Calculated properties

Ga4Sb3P in P-43m
functional: HSE06 hybrid DFT
calculated band gap: 0.56 eV

Na2CaCl4 in Cmmm
functional: HSE06 hybrid DFT
calculated band gap: 6.75 eV